Calculated properties

[r²SCAN] C on Si's site near the interface of SiO2 on the polar faces of 4H-SiC (model 3), 5.8 Å into the 4H-SiC from interface 1, the Si face, (0001), of 4H-SiC against SiO2, at a site bonded to 4 C (remark: one site in one model; the same calculation in HSE06 missed its lab check): effective electron correlation energy, U_eff, of the defect in charge state 0 = 3.97 eV
[RPBE on r²SCAN geometries] Mo2C in Pbcn, Ta migration by the interstitial mechanism, axes a < c < b (remark: not checked against measurements): Em (3D) = 1.80 eV, formation energy of the highest transition state for Ta migration, referenced to bulk Ta = 6.78 eV, relative energy of the true interstitial configuration, referenced to the most stable configuration with the atom on a host site = 0.84 eV, activation energy for migration as a true interstitial, with no stop on a host atom's site = 0.97 eV
[r²SCAN] TiSi2 in Cmcm, Ga diffusion via vacancies, Si-site substitution plus Si vacancy, a < c < b cell convention: net Bader charge of the Ga atom in the transition state = -0.18 e, μ(Ga) at the transition state = 0 μB, relaxation volume ΔV_rel at the transition state = -2.6 Å³, shortest Ga-Si interatomic distance at the saddle point = 2.50 Å, shortest Ga-Ti interatomic distance at the saddle point = 2.68 Å
[rev-vdW-DF2] hydroxylated α-Al2O3(1-102), with 4.1 terminal OH and 4.1 bridging OH per nm², band of the bend of OH bonded to three Al (the 3rd highest in wavenumber of 4 such; one mode per cell) at the reacting site after the step O-H* + SiMe3(NMe2) → O-SiMe3* + HNMe2, 1.2 nm² cell (remark: not checked against measurements; the product may have lower forms): IR intensity per cell from the dynamic dipole normal to the surface = 15 km/mol
[LAK on r²SCAN geometries] c-Ge (Fd-3m) at a substitutional S doping level of 3.4×10²⁰ cm⁻³ (atomic fraction 0.781%), neutral dopants in a periodic supercell, undoped r2SCAN lattice parameters, without SOC, CBM taken at L (remark: not checked against measurements; its carriers are neither clearly free nor bound): undoped-host Γ-valley offset EΓ − Ec = 0.032 eV, doping-induced shift of the Γ valley relative to the conduction band edge = 0.016 eV, conduction valley offset ΔEΔ from the band edge at k/kX = 0.81 in the undoped crystal = 0.300 eV, shift in CB valley position relative to EC after doping, at 0.81 of the distance from the zone center to X = 0.032 eV
[HSE06] GaN, Pt-on-Ga substitution, charge -1, spin 1, about C3v symmetry, nucleus: Ga with 4 N at 1.90 to 1.96 Å, 3.03 Å from the atom with the most spin, mean of 3 alike (remark: the isotropic part lacks core polarization): Fermi contact term for ⁶⁹Ga = 19.4 MHz, Ga-69 dipolar hyperfine constant A_dip (A∥ = A_iso + 2A_dip) = 1.85 MHz
[r²SCAN with semicore states] a-Ga-Zn-O (cation ratio Ga:Zn = 1:1), O atom (bonded to 2 Ga and 2 Zn at 1.89 to 2.28 Å) (the lower in coupling of 2 such), pristine, quenched model 4 (remark: such values missed their lab check; a learned potential made the glass; the sign means little, as η is near 1): ¹⁷O QCC (C_Q) = 3.01 MHz
[HSE06] monoclinic ZrO2, complex of a La-on-Zr substitution and a N-on-O substitution, ground-state structure at each charge state q (remark: it may have changed its form; not checked against measurements): change in defect formation energy at -2% biaxial strain in the (001) plane for charge state 0 = 300 meV
[optB86b-vdW on r²SCAN geometries] Ta2N in P-31m, dissolved Ge, rich limits set by the pure elements or spontaneous vacancies, ignoring other compounds (remark: not checked against measurements; a lower, disordered structure isn't counted; this route is in doubt): Ta-rich equilibrium activation enthalpy of interstitial diffusion, with its most stable site as the zero of energy = 3.71 eV, N-rich equilibrium activation enthalpy of interstitial diffusion, with its most stable site as the zero of energy = 5.15 eV
[RPBE//r²SCAN+rVV10] initially bare cubic TaN(100), after replacing 5.2 N per nm² by 3 Cl each, reaction N(surface) + 3 HCl(g) → 3 Cl(surface) + NH3(g), 0.77 nm² cell (remark: not checked against measurements; a rebuilt layer, which a real surface needn't reach; r2SCAN+rVV10's magnetism here may be an artefact; the slab may be too thin; the starting surface has a lower form): mean differential reaction energy over the range from zero to this coverage = -2.40 eV, mean reaction energy between 2.6 nm⁻² and this coverage = -1.63 eV
[rev-vdW-DF2//r²SCAN+rVV10] α-cristobalite SiO2(101) with a single-silanol density of 4.9 nm⁻², reaction O-InMe2* + glycol → O-InMe(OCH2CH2OH)* + CH4 (co-reactant's ligand exchange; following O-H* + InMe3 → O-InMe2* + CH4; the grafted In is bonded to one O and one OH of the surface), lateral cell size 1.63 nm² (remark: not checked against measurements): ΔE from infinitely separated reactants to infinitely separated products = -0.92 eV, ΔE_rxn (separated reactants → separated products, best site found) = -1.33 eV, E(adsorbed products before desorption) − E(separated reactants) = -1.11 eV, gaseous product desorption energy = 0.19 eV
[HSE06] tungsten substituting for gallium together with added hydrogen near the amorphous SiO2/amorphous InGaZnO4 interface, distance from interface 1 into the amorphous InGaZnO4: 0.3 Å (remark: one site in one model): net magnetic moment (spin only) in charge state 0 = 0.00 μB